With DFT (PBE), we obtain for a (0 1 0) slab of Mg2STe (Cm) (t_film = 8.7 Å) a VBM depth below vacuum of 5.67 eV. Calculations on a (1 1 0) slab of GeSiO4 (I41md) (t_film = 6.5 Å) with RPBE yield a VBM depth below vacuum of 8.23 eV. Calculations on a (1 0 0) slab of t-HfO2 (t_film = 7.1 Å) with DFT (LDA) yield a VBM depth below vacuum of 6.11 eV. Calculations on a (11-20) slab of InAlAsSb (P3m1) (t_film = 10.8 Å) with HSEsol yield a VBM depth below vacuum of 5.39 eV.